Simulation summary

formula & system & theory & result \\
\hline
wurtzite-type GaN with zinc substituted on 8.33% and hafnium on 8.33% of the cation sites & (0001) growth plane, -2% biaxial strain, disorder represented by a single quasi-random Ga$_{40}$Zn$_{4}$Hf$_{4}$N$_{48}$ supercell & r2SCAN+rVV10 & mean Bader net atomic charge on hafnium 2.31 e; mean Bader net atomic charge on nitrogen -1.68 e \\
antipolar orthorhombic (Pbca) HfO2 with N on 3.12% of the anion sites and F on 3.12% of the anion sites & stress-free, Hf32O60N2F2 cell & r2SCAN+rVV10 & mean Bader net atomic charge on hafnium 2.72 e; mean Bader net atomic charge on oxygen -1.37 e; mean Bader net atomic charge on fluorine -0.82 e; mean Bader net atomic charge on nitrogen -1.73 e \\